DFT results

Task: estimate the r²SCAN result for the (01-11) surface of Co2Si3 in P-3m1 (no spin).
Answer: surface energy 1.35 J/m²

Task: estimate the r2SCAN+U result for trigonal MnInO5B in P3c1 (remark: the magnetic order is undecided).
Answer: largest atomic moment 2.72 μB, magnetisation 0.44 T and lead of parallel spins over the best other order 0.0 meV per magnetic atom

Q: What does r²SCAN give for tetragonal Rh2Fe4Y3Si6 in I4/mmm?
A: The largest atomic moment is 2.63 μB, the magnetisation is 0.49 T, the size of the spin polarisation at Fermi level is 20 % and the lead of parallel spins over the best other order is 7.1 meV per magnetic atom.

Task: estimate the r²SCAN result for tetragonal Nb5Si2 in P4/mbm.
Answer: net magnetic moment 0.00 μB per atom